Compound; Symmetry; Case; Functional; Result
Li₄Ca₃Si₂N₆; C2/m; -; r²SCAN; "high-frequency dielectric constant 4.61; frequency of the lowest Γ-point optical mode 80 1/cm; highest Γ-point phonon frequency including LO–TO splitting 971 1/cm; mean wavenumber of the polar vibrational modes 140 1/cm"
Na₂TlAgBr₄; P4/mmm; -; HSE; calculated band-gap energy 0.47 eV
NiBi2Se; R-3m; -; r²SCAN; "root-mean-square Fermi speed ⟨v_F²⟩^(1/2) 5.39 10⁵ m/s; plasma frequency anisotropy ωp,mid/ωp,min 3.9"
NdNiAs₂; P4/nmm; -; r²SCAN; V/N 19.5 Å3/atom
Rb₄HgC₁₆; P-3m1; -; r²SCAN; V/N 22.0 Å3/atom
Ta(TeO₃)₂Cl; R-3m; -; r²SCAN+rVV10; "theoretical density 5.50 g/cm³; signed distance to the hull of all other phases (positive above) 18 meV/atom; E_coh 4.96 eV/atom"
Be₂SiS₄; I-42m; compare: mixture; PBE against the same mixture; energy above the competing phase assemblage with the Perdew-Burke-Ernzerhof functional 61 meV/atom
Nb₂In₇C; P-3m1; -; r²SCAN; magnetic moment per atom 0.00 μB per atom